DFT results

rev-vdW-DF2 run on tetragonal Cu₂STe (P4mm, no. 99) finished: density of states within about 0.2 eV of the Fermi energy = 0.646 states/eV per atom, mean magnitude of the group velocity on the Fermi surface = 4.274 10⁵ m/s
r2SCAN+SOC run on cubic CaLaAuCu (F4̄3m, no. 216), neutral Au vacancy, 32-atom cell, from the pure elements (remark: doubtful: it includes the strain energy of another functional's geometry) finished: E_form = 2.0 eV
PET-MAD-S 1.6 (machine-learned potential) run on tetragonal CdBe₂HgTe₄ (I4̄2m, no. 121) finished: average volume per atom = 28 Å^3/atom
HSE run on monoclinic silver metaborate(001) slab (C2/c, no. 15), 7.6 Å film finished: valence band maximum below the vacuum level = 7.4 eV